Computed values

Magnesium hopping between interstitial positions in molybdenum mononitride (space group Pnma, orthorhombic) (setting with b shortest and a longest) was studied in r2SCAN meta-GGA, where its Bader charge on Mg at the saddle point equals 1.64 e, its Mg magnetic moment at the saddle point equals 0 μB, its V_rel (saddle point) equals 21.4 Å3, its nearest magnesium-nitrogen distance at the transition state equals 1.89 angstrom and its nearest magnesium-molybdenum distance at the transition state equals 2.25 angstrom.
Within r2SCAN meta-GGA, a nearest-neighbor Al_Ga–Mg_Ga pair in gallium mononitride (charge -1, atom: Mg with 4 N at 2.03 to 2.04 Å, part of the defect) is found to have a Mg Bader charge q (ground state) of 1.62 e.
Mg migration by the vacancy mechanism in IrO2 (space group P42/mnm) (on Ir's site, paired with a vacancy of Ir) was studied in r2SCAN meta-GGA (remark: a structure wasn't relaxed in its final electronic state), where its Bader charge on Mg at the saddle point equals 1.75 e, its Mg magnetic moment at the saddle point equals 0.01 μB, its V_rel (saddle point) equals 3.7 Å3 and its nearest magnesium-oxygen distance at the transition state equals 1.92 angstrom.
A surface Mg atom (bonded to 5 O, and to F of the adsorbate; 0.1 Å above the adsorbate-free surface's top heavy atom; one of 4 alike) beside the adsorbed product of the step WF6 → WF5* + F* on pristine MgO(100) (0.71 nm⁻² coverage) was studied in r2SCAN on r2SCAN+rVV10 geometries (remark: the product may have lower forms), where its ground-state q_Bader(Mg) equals 1.69 e, its Bader charge of Mg with the core hole (hole charge included) equals 2.30 e and its max–min spread in initial-state Mg 2p3/2 chemical shifts among like atoms equals 0.44 eV.